DFT results

compound & case & method & remark & surface energy [J/m²] \\
\hline
m-Hf$_{0.5}$Zr$_{0.5}$O$_{2}$(-101) surface (P21/c phase) & with water at a chemical potential of -1.0 eV from a free molecule's energy at 0 K, lowest termination found & r²SCAN+rVV10 & this method missed its lab check & 1.10 \\
the (-101) surface of monoclinic (P21/c) ZrO2 & with water at a chemical potential of -1.0 eV from a free molecule's energy at 0 K, lowest termination found & r²SCAN+rVV10 & this method missed its lab check & 1.08 \\